| Formula | System | Theory | Remark | Oxygen-17 quadrupolar coupling C_Q [MHz] | EFG asymmetry parameter η |
|---|---|---|---|---|---|
| amorphous InGaZnO4 (cooled at 270 K/ps) | O atom (bonded to 1 In and 2 Ga; to 1 In, 2 Ga and 1 Zn without the defect; 1.89 Å from the defect) at interstitial H (charge +1; as a hydroxyl; nearest metals In at 2.6 Å, In at 2.7 Å, In at 2.8 Å, Ga at 2.8 Å and Zn at 2.9 Å) | r2SCAN | such values missed their lab check; a learned potential made the glass; includes a lasting rearrangement of the glass | 4.64 | 0.26 |